Within HLE16, rhombohedral Zn2SnSiO6 in #146 is found to have an ε∞ (isotropic average) of 3.467, a static refractive index n(0) averaged over directions of 1.862 and an optical birefringence (extraordinary minus ordinary) of -0.076.

Within r2SCAN, KTlInNbTe4 in I222 (remark: doubtful) is found to have an ε∞ (isotropic average) of 8.903 and a static refractive index n(0) averaged over directions of 2.984.

monoclinic CsRbTl2Hg2S4 in #3 ((001) plane strained biaxially by +1%) was studied in r2SCAN, where its ε∞ (isotropic average) equals 4.560 and its static refractive index n(0) averaged over directions equals 2.135.

Within PBEsol, monoclinic KNa3S4O10 in #6 is found to have an ε∞ (isotropic average) of 2.437 and a static refractive index n(0) averaged over directions of 1.561.

Within PBEsol, hexagonal SrLiAs in #187 (remark: doubtful) is found to have an ε∞ (isotropic average) of 9.329 and a static refractive index n(0) averaged over directions of 3.054.

Within PBEsol, orthorhombic RbKAu2SeS in #38 is found to have an ε∞ (isotropic average) of 4.857 and a static refractive index n(0) averaged over directions of 2.204.

Within r2SCAN+D4, rhombohedral CaCd2ZnTe4 in #160 is found to have an ε∞ (isotropic average) of 6.569 and a static refractive index n(0) averaged over directions of 2.563.

orthorhombic Cs3RbAuBr3 in #38 was studied in PBEsol, where its ε∞ (isotropic average) equals 2.911 and its static refractive index n(0) averaged over directions equals 1.706.

tetragonal LiNaMoSe4 in #82 was studied in r2SCAN, where its ε∞ (isotropic average) equals 4.347 and its static refractive index n(0) averaged over directions equals 2.085.

monoclinic K2RbSc3Te6 in #8 was studied in AK13, where its ε∞ (isotropic average) equals 6.122 and its static refractive index n(0) averaged over directions equals 2.474.

Within AK13, monoclinic KTl2TaO4 in #8 (-1.5% (001) biaxial strain, out-of-plane dimension fixed) is found to have an ε∞ (isotropic average) of 3.558 and a static refractive index n(0) averaged over directions of 1.886.

monoclinic Sr4O2I3Br in #8 was studied in r2SCAN, where its ε∞ (isotropic average) equals 3.536 and its static refractive index n(0) averaged over directions equals 1.880.

monoclinic NaYAs2O7 in #5 was studied in r2SCAN+D3(BJ), where its ε∞ (isotropic average) equals 2.896 and its static refractive index n(0) averaged over directions equals 1.702.

tetragonal BaWS4 in #88 was studied in r2SCAN+D3(BJ), where its ε∞ (isotropic average) equals 5.292 and its static refractive index n(0) averaged over directions equals 2.300.

Within LDA, rhombohedral CaAl2B2O7 in #155 (under 4 GPa) is found to have an ε∞ (isotropic average) of 2.543, a static refractive index n(0) averaged over directions of 1.595 and an optical birefringence (extraordinary minus ordinary) of -0.077.

Within PBEsol, orthorhombic Cs2H2FCl3 in #42 (-1.2% axial strain in the [100] direction) is found to have an ε∞ (isotropic average) of 2.455 and a static refractive index n(0) averaged over directions of 1.567.